## clean W(110) surface, HfCl4 adsorbed on a full inhibitor layer of (dimethylamino)dimethyl(octyl)silane (bound by SiMe2(nOct)(NMe2) → SiC11H26N* + CH3*; 1.3 per nm²), less one molecule per cell,, 1.48 nm² supercell
rev-vdW-DF2//r2SCAN+rVV10 results
remark: not checked against measurements
E_ads of the molecule (negative = bound): -2.23 eV

## amorphous Al2O3 surface with an OH density of 7.2 nm⁻², Mo(CO)6 adsorbed on a full inhibitor layer of 1-octanethiol (bound by OctSH + OH* → C8H17S* + H2O; 4.5 per nm²), less one molecule per cell,, 1.11 nm² supercell
optB88-vdW//r2SCAN+rVV10 results
remark: not checked against measurements; one patch of a glass that a learned potential made; the slab has a lower form
E_ads of the molecule (negative = bound): -0.61 eV

## clean Ru(0001) surface, (cyclopentadienyl)trimethoxohafnium adsorbed on a full inhibitor layer of acetylacetone (enol) (bound by Hacac → C5H7O2* + ½ H2; 2.5 per nm²), less one molecule per cell,, 1.57 nm² supercell
optB88-vdW//r2SCAN+rVV10 results
remark: not checked against measurements
E_ads of the molecule (negative = bound): -1.11 eV

## amorphous SiO2 surface with an OH density of 4.1 nm⁻², HfI4 adsorbed on a full inhibitor layer of butylphosphonic acid (bound by BuPO3H2 + OH* → PC4H10O3* + H2O; 3.4 per nm²), 1.45 nm² supercell
HSE06-D3(BJ)//r2SCAN+rVV10 results
remark: not checked against measurements; one patch of a glass that a learned potential made; the slab has a lower form
E_ads of the molecule (negative = bound): -2.02 eV

## amorphous Si3N4 with surface densities of 4.3 NH2 and 4.3 NH per nm², Mo(CO)6 adsorbed on a full inhibitor layer of 2,2,6,6-tetramethyl-3,5-heptanedione (enol) (bound by Hthd + NH2* → C11H19O2* + NH3; 1.7 per nm²), less one molecule per cell,, 1.16 nm² supercell
HSE06-D3(BJ)//r2SCAN+rVV10 results
remark: not checked against measurements; one patch of a glass that a learned potential made; the reference layer relaxed to a lower form; the slab has a lower form
E_ads of the molecule (negative = bound): -0.75 eV

## TiN(111), with a full layer of O in the places of the next N, and H on one O in three, carrying the product of O-H* + MoO2Cl2 → O-MoO2Cl* + HCl, H2 adsorbed, 0.93 nm² supercell
r2SCAN+rVV10 results
remark: not checked against measurements; includes a surface proton's move
E_ads of the molecule (negative = bound): -0.11 eV

## amorphous HfO2 surface with an OH density of 6.7 nm⁻², 2,2,6,6-tetramethyl-3,5-heptanedione (enol) adsorbed, 2.39 nm² supercell
r2SCAN+rVV10 results
remark: not checked against measurements; one patch of a glass that a learned potential made
E_ads of the molecule (negative = bound): -1.70 eV